DFT results

Task: estimate the r2SCAN meta-GGA result for CoNiS<sub>4</sub> [P2<sub>1</sub>/c, no. 14].
Answer: E<sub>f</sub> -0.4 eV per atom

Task: estimate the r2SCAN+rVV10 result for HgBa<sub>2</sub>S<sub>3</sub> [Pnma, no. 62].
Answer: E<sub>f</sub> -1.8 eV per atom

Q: What does r2SCAN meta-GGA give for VNa<sub>3</sub>O<sub>4</sub> [Pmn2<sub>1</sub>, no. 31]?
A: The E<sub>f</sub> is -2.3 eV per atom.
In experiments on VNa3O4 (phase not stated), the formation enthalpy is -420 kcal/mol (298 K).

Task: estimate the r2SCAN meta-GGA result for In<sub>8</sub>MgLi<sub>2</sub> [P4/mmm, no. 123].
Answer: E<sub>f</sub> -0.1 eV per atom

Task: estimate the r2SCAN+rVV10 result for Hg<sub>3</sub>Te<sub>2</sub>Br<sub>2</sub> [I2<sub>1</sub>3, no. 199].
Answer: E<sub>f</sub> -0.4 eV per atom

Task: estimate the r2SCAN meta-GGA result for orthorhombic RbEr₂CuS₄ [Cmcm].
Answer: E<sub>f</sub> -1.9 eV per atom

Q: What does r2SCAN meta-GGA give for spinel Sc<sub>2</sub>ZnS<sub>4</sub>?
A: The E<sub>f</sub> is -1.8 eV per atom.

Q: What does optB86b-vdW give for BiSrSe<sub>2</sub>F [P4/nmm, no. 129]?
A: The E<sub>f</sub> is -1.8 eV per atom.

Task: estimate the r2SCAN+rVV10 result for GaSi<sub>2</sub>Sb [I-42d, no. 122].
Answer: E<sub>f</sub> 0.1 eV per atom

Q: What does r2SCAN meta-GGA give for CdCa<sub>2</sub>P<sub>2</sub> [Cmc2<sub>1</sub>, no. 36]?
A: The E<sub>f</sub> is -1.1 eV per atom.

Q: What does r2SCAN meta-GGA give for BaC<sub>4</sub>O<sub>4</sub> [I4/mcm, no. 140]?
A: The E<sub>f</sub> is -1.3 eV per atom.

Q: What does r2SCAN+rVV10 give for two-layer pseudowollastonite (CaSiO3) [C2/c]?
A: The E<sub>f</sub> is -3.3 eV per atom.
In the lab, CaSiO3 (C2/c) shows a formation enthalpy of -3.271 eV/atom (α, pseudowollastonite, 298 K).

Q: What does r2SCAN meta-GGA give for Ag<sub>9</sub>K<sub>3</sub>Sb<sub>4</sub>S<sub>12</sub> [I-4, no. 82]?
A: The E<sub>f</sub> is -0.5 eV per atom.

Q: What does HSE06 hybrid DFT give for ordered Ba<sub>0.8</sub>Sr<sub>0.2</sub>O [I4/m, no. 87]?
A: The E<sub>f</sub> is -2.6 eV per atom.

Task: estimate the HSE06 hybrid DFT result for ZnSb<sub>4</sub>O<sub>9</sub> [P2/c, no. 13].
Answer: E<sub>f</sub> -1.3 eV per atom

Q: What does r2SCAN meta-GGA give for CsWP<sub>2</sub>O<sub>8</sub> [C2/m, no. 12]?
A: The E<sub>f</sub> is -2.4 eV per atom.

Task: estimate the r2SCAN meta-GGA result for BaIn2P2 [P21/m].
Answer: E<sub>f</sub> -0.8 eV per atom

Task: estimate the HSE06 hybrid DFT result for MgNa<sub>6</sub>Cl<sub>8</sub> Suzuki phase.
Answer: E<sub>f</sub> -2.0 eV per atom

Q: What does r2SCAN+rVV10 give for CuRhBa<sub>2</sub> [P6<sub>3</sub>/mmc, no. 194]?
A: The E<sub>f</sub> is -0.2 eV per atom.

Task: estimate the r2SCAN+rVV10 result for Pb<sub>2</sub>B<sub>2</sub>O<sub>5</sub> [P1, no. 1].
Answer: E<sub>f</sub> -2.1 eV per atom

Task: estimate the r2SCAN+rVV10 result for MgP<sub>4</sub>O<sub>6</sub>Cl<sub>10</sub> [P-1, no. 2].
Answer: E<sub>f</sub> -1.7 eV per atom

Task: estimate the r2SCAN meta-GGA result for AlCo<sub>4</sub>Fe<sub>3</sub> [P4/mmm, no. 123].
Answer: E<sub>f</sub> -0.3 eV per atom

Q: What does r2SCAN+rVV10 give for Ca2YSe3 [P-3m1]?
A: The E<sub>f</sub> is -2.2 eV per atom.

Task: estimate the r2SCAN meta-GGA result for Ti3Au [Cmcm] (no spin).
Answer: E<sub>f</sub> -0.3 eV per atom

Q: What does r2SCAN meta-GGA give for Pr<sub>3</sub>TlO<sub>6</sub> [Cmc2<sub>1</sub>, no. 36]?
A: The E<sub>f</sub> is -2.9 eV per atom.

Q: What does r2SCAN+rVV10 give for Ta2Se3 [P21/m]?
A: The E<sub>f</sub> is -0.9 eV per atom.

Q: What does r2SCAN meta-GGA give for Sc3Pt4Zn [P4/mmm]?
A: The E<sub>f</sub> is -1.2 eV per atom.

Q: What does r2SCAN+U give for V<sub>3</sub>O<sub>10</sub>As [P-4m2, no. 115]?
A: The E<sub>f</sub> is -2.0 eV per atom.

Task: estimate the r2SCAN meta-GGA result for WAl4 [Cmmm].
Answer: E<sub>f</sub> 0.2 eV per atom

Task: estimate the r2SCAN meta-GGA result for AlNi<sub>4</sub>Ge<sub>3</sub> [Cm, no. 8].
Answer: E<sub>f</sub> -0.3 eV per atom

Task: estimate the r2SCAN meta-GGA result for Mo<sub>2</sub>Er<sub>2</sub>Si<sub>2</sub>C [C2/m, no. 12].
Answer: E<sub>f</sub> -0.7 eV per atom

Task: estimate the r2SCAN meta-GGA result for Ga<sub>2</sub>Fe<sub>6</sub>B [P-62m, no. 189].
Answer: E<sub>f</sub> -0.1 eV per atom